Simulation summary

α-cristobalite SiO2(101) surface with 4.9 single silanol groups per nm², O atom (in Cl3H2HfO3Si; bonded to Si and Hf) of the adsorbed product of the step Si-O-H* + HfCl4 → Si-O-HfCl3* + HCl (earlier: SiCl4 binds at O-H and loses Cl as HCl, then H2O replaces the grafted group's Cl with OH, releasing HCl (three times)), at a coverage of 0.61/nm² | PBEsol ΔSCF on r2SCAN+rVV10 geometries (remark: its lab check passed, but had no case like this; the product may have lower forms) | BE(O 1s) relative to E_vac of the surface prior to adsorption (single-line experimental calibration): 537.29 eV | ΔE_B(O 1s) relative to the substrate line: -0.65 eV
β-Si3N4(0001) with 6.0 NH2 and 6.0 NH per nm², O atom (bonded to C; accepting an H bond from N, accepting an H bond from O) of intact adsorbed hexafluoroacetylacetone (enol), coverage 0.67 per nm² | PBEsol ΔSCF on r2SCAN+rVV10 geometries (remark: its lab check passed, but had no case like this; at best metastable, as a reacted form is lower) | BE(O 1s) relative to E_vac of the surface prior to adsorption (single-line experimental calibration): 534.61 eV
uncovered (110) face of tungsten, O atom (in C5O5W; bonded to C, and to 2 W of the surface) of the adsorbed product of the step W(CO)6 → W(CO)5* + CO*, at a coverage of 0.88/nm² | r2SCAN ΔSCF on r2SCAN+rVV10 geometries (remark: its lab check passed, but had no case like this; the product may have lower forms) | O 1s XPS peak position on a Fermi-referenced binding-energy scale calibrated with one measured line: 531.34 eV
F-terminated m-HfO2(-111) (18.3 F nm⁻²), O atom (bonded to H and C, and to Hf of the surface; donating an H bond to F) of intact adsorbed iPrOH, at a coverage of 0.76/nm² | r2SCAN ΔSCF on r2SCAN+rVV10 geometries (remark: its lab check passed, but had no case like this; the surface is metastable, as it has a lower form; a bond of the surface opens) | BE(O 1s) relative to E_vac of the surface prior to adsorption (single-line experimental calibration): 539.55 eV | ΔE_B(O 1s) relative to the substrate line: 1.71 eV | O 1s CLS in the initial-state approximation, relative to the substrate peak: 0.53 eV | O 1s XPS shift due to final-state effects, measured from the substrate's own peak: 1.18 eV
gaseous tetrafluorooxotungsten (WOF4), O atom (bonded to W), isolated gas-phase molecule | PBEsol ΔSCF on r2SCAN+rVV10 geometries (remark: its lab check passed, but lacked some of these elements) | O 1s CEBE (vs. vacuum, calibrated to one measured line): 539.68 eV | shift in O 1s core ionisation energy relative to oxygen attached to 2 H in H2O gas: -0.22 eV
monoclinic HfO2(010) between TiN(001) electrodes, added O atom (bonded to 2 Hf at 2.02 to 2.10 Å and 1 Ti at 2.07 Å; 2.1 Å into the monoclinic HfO2(010) from the electrode's outer plane) at interstitial O (2.1 Å into the monoclinic HfO2(010) from the electrode's outer plane) in a stack | LAK ΔSCF on r2SCAN geometries (remark: atoms' shifts narrowly missed their lab check; one small model of the interface; the stack has a lower, rebuilt form; includes a wider rearrangement of the stack; atoms move off their sites; the oxide's binding energies are probably too high) | Fermi-level-referenced O 1s binding energy (calibrated with one measured line): 530.61 eV
amorphous InGaZnO4 with 6.9 OH per nm², surface O atom (bonded to Ga and In, and to Al of the adsorbate; 0.4 Å below the adsorbate-free surface's top heavy atom; one of 2 alike) beside the adsorbed product of the step O-H* + O-AlMe2* → (O)2AlMe* + CH4 (earlier: AlMe3 monomer binds at O-H and loses Me as CH4), coverage 0.86 per nm² | r2SCAN ΔSCF on r2SCAN+rVV10 geometries (remark: its lab check passed, but had no case like this; one small patch, and a learned potential made the glass; the surface is metastable, as it has a lower form; the product may have lower forms) | BE(O 1s) relative to E_vac of the surface prior to adsorption (single-line experimental calibration): 535.38 eV | ΔE_B(O 1s) relative to the substrate line: 0.83 eV | O 1s CLS in the initial-state approximation, relative to the substrate peak: 0.22 eV | O 1s XPS shift due to final-state effects, measured from the substrate's own peak: 0.61 eV
bare (001) surface of monoclinic ZrO2, surface O atom (bonded to 4 Zr; 2.0 Å below the surface's top heavy atom; one of 4 alike) | r2SCAN ΔSCF on r2SCAN+rVV10 geometries (remark: its lab check passed, but had no case like this; the surface is metastable, as it has a lower form) | O 1s CEBE (vs. vacuum, calibrated to one measured line): 535.97 eV | ΔE_B(O 1s) relative to the substrate line: 0.29 eV | O 1s CLS in the initial-state approximation, relative to the substrate peak: 0.19 eV | O 1s XPS shift due to final-state effects, measured from the substrate's own peak: 0.10 eV
amorphous Al2O3 with 7.2 OH groups/nm², surface O atom (bonded to H and 2 Al; donating an H bond to Cl; 2.4 Å below the adsorbate-free surface's top heavy atom) beside intact adsorbed Si(nPr)Cl3, at a coverage of 0.90/nm² | HSE06 ΔSCF on r2SCAN+rVV10 geometries (remark: its lab check passed, but had no case like this; one small patch, and a learned potential made the glass; the surface is metastable, as it has a lower form; at best metastable, as a reacted form is lower; a bond of the surface opens) | BE(O 1s) relative to E_vac of the surface prior to adsorption (single-line experimental calibration): 538.22 eV | ΔE_B(O 1s) relative to the substrate line: 2.23 eV
clean (110)-oriented NiAl surface, O atom (bonded to 2 Al and Ni of the surface; one of 2 alike) of reacted O2 (split into 2 × O (on Al and Ni)), at a coverage of 1.08/nm² | r2SCAN ΔSCF on r2SCAN+rVV10 geometries (remark: its lab check passed, but had no case like this; other products may be lower) | O 1s XPS peak position on a Fermi-referenced binding-energy scale calibrated with one measured line: 529.71 eV
uncovered (110) face of molybdenum, O atom (bonded to C, and to 2 Mo of the surface; one of 2 alike) of intact adsorbed W(CO)6, at a coverage of 0.89/nm² | r2SCAN ΔSCF on r2SCAN+rVV10 geometries (remark: its lab check passed, but had no case like this; partly dissociated, with a bond stretched by over 18%) | O 1s XPS peak position on a Fermi-referenced binding-energy scale calibrated with one measured line: 531.13 eV
a-HfO2/a-SiO2 stack, mean line of the regular O atoms inside the amorphous HfO2 in a stack | HSE06 ΔSCF (remark: one small model of the interface) | O 1s peak position (binding energy, amorphous HfO2 VBM at zero, calibrated to one experimental peak): 527.54 eV
hydrogen-passivated Si(100)-2×1 surface with a single H on every dimer atom, O atom (in CH3O; bonded to C, and to Si of the surface) of reacted HCHO (turned into CH3O (with H from the slab, on Si)), at a coverage of 0.85/nm² | HSE06 ΔSCF on r2SCAN+rVV10 geometries (remark: other products may be lower) | BE(O 1s) relative to E_vac of the surface prior to adsorption (single-line experimental calibration): 536.33 eV
1 ML H(fcc)/Ru(0001), O atom (in OH; bonded to H, and to 3 Ru of the surface) of reacted atomic O (turned into OH (with H from the slab, on Ru)), at a coverage of 0.99/nm² | RPBE ΔSCF on r2SCAN+rVV10 geometries (remark: other products may be lower) | O 1s XPS peak position on a Fermi-referenced binding-energy scale calibrated with one measured line: 531.41 eV
hydroxylated hexagonal La2O3(0001), with 10.0 OH per nm², surface O atom (bonded to H and 3 La; 0.3 Å below the surface's top heavy atom; one of 10 alike) | r2SCAN ΔSCF on r2SCAN+rVV10 geometries (remark: its lab check passed, but had no case like this; one of several forms of this termination; the surface is metastable, as it has a lower form; a little less sure, as it converged slowly) | O 1s CEBE (vs. vacuum, calibrated to one measured line): 534.66 eV
fluorinated wurtzite ZnO(10-10), with 11.9 F per nm², O atom (in ClMoO2; bonded to Mo) of reacted MoO2Cl2 (split into ClMoO2 (on F, O and Zn) and Cl (on Zn)), at a coverage of 0.75/nm² | PBEsol ΔSCF on r2SCAN+rVV10 geometries (remark: its lab check passed, but had no case like this; the surface is metastable, as it has a lower form; other products may be lower; less sure, as electrons probably drifted into a level that the hole pulls down) | BE(O 1s) relative to E_vac of the surface prior to adsorption (single-line experimental calibration): 537.80 eV | ΔE_B(O 1s) relative to the substrate line: 0.61 eV
gaseous tetraethoxygermane (Ge(OEt)4), O atom (bonded to C and Ge; one of 4 alike), isolated molecule | r2SCAN ΔSCF on r2SCAN+rVV10 geometries | O 1s CEBE (vs. vacuum, calibrated to one measured line): 537.37 eV | shift in O 1s core ionisation energy relative to oxygen attached to 2 H in H2O gas: -2.53 eV | initial-state contribution to the O 1s core-level shift relative to O bonded to 2 H in gas-phase H2O: -0.19 eV | O 1s core-level shift minus its initial-state part, relative to O bonded to 2 H in gas-phase H2O: -2.34 eV
clean (100)-oriented MgO surface, O atom (bonded to C; O-C 1.14 Å; one of 2 alike) of intact adsorbed W(CO)6, at a coverage of 0.71/nm² | PBEsol ΔSCF on r2SCAN+rVV10 geometries (remark: its lab check passed, but had no case like this) | BE(O 1s) relative to E_vac of the surface prior to adsorption (single-line experimental calibration): 537.87 eV | ΔE_B(O 1s) relative to the substrate line: 3.83 eV
bare CoSi2(111), ending in a Si-Co-Si trilayer, O atom (in C4CoO4; bonded to C; O-C 1.15 Å; one of 6 alike) of reacted Co2(CO)8 (split into 2 × C4CoO4 (on Co and Si)), coverage 0.91 per nm² | r2SCAN ΔSCF on r2SCAN+rVV10 geometries (remark: its lab check passed, but had no case like this; other products may be lower) | O 1s XPS peak position on a Fermi-referenced binding-energy scale calibrated with one measured line: 532.62 eV
monoclinic HfO2(010) film with W(110) top and bottom electrodes and 5.6 × 10¹⁴ cm⁻² of extra oxygen, O atom (bonded to 4 Hf at 2.12 to 2.25 Å; 4.4 Å into the monoclinic HfO2(010) from the electrode's outer plane) in a stack | r2SCAN ΔSCF (remark: atoms' shifts narrowly missed their lab check; one small model of the interface; the oxide's binding energies are probably too high) | Fermi-level-referenced O 1s binding energy (calibrated with one measured line): 531.42 eV
bare TiN(100), O atom (bonded to C, and to Ti of the surface; O-C 1.17 Å, O-surface Ti 2.45 Å; one of 3 alike) of intact adsorbed W(CO)6, coverage 0.86 per nm² | RPBE ΔSCF on r2SCAN+rVV10 geometries (remark: its lab check passed, but had no case like this) | O 1s XPS peak position on a Fermi-referenced binding-energy scale calibrated with one measured line: 533.15 eV
clean Ge(100)-p(2×2) with buckled dimers, O atom (bonded to 3 Ge of the surface) of reacted O2 (split into 2 × O (on Ge)), at a coverage of 0.78/nm² | r2SCAN ΔSCF on r2SCAN+rVV10 geometries (remark: other products may be lower) | BE(O 1s) relative to E_vac of the surface prior to adsorption (single-line experimental calibration): 535.51 eV
bare RuAl(110), O atom (bonded to H and C, and to Ru of the surface) of intact adsorbed acetic acid, coverage 1.00 per nm² | PBEsol ΔSCF on r2SCAN+rVV10 geometries (remark: its lab check passed, but had no case like this) | O 1s XPS peak position on a Fermi-referenced binding-energy scale calibrated with one measured line: 533.26 eV
bare Ir(111), O atom (in OH; bonded to H, and to 2 Ir of the surface) of the adsorbed product of the step H2O → OH* + H* (H2O dissociates at a bond to H), coverage 0.98 per nm² | r2SCAN ΔSCF on r2SCAN+rVV10 geometries (remark: the product may have lower forms) | O 1s XPS peak position on a Fermi-referenced binding-energy scale calibrated with one measured line: 530.61 eV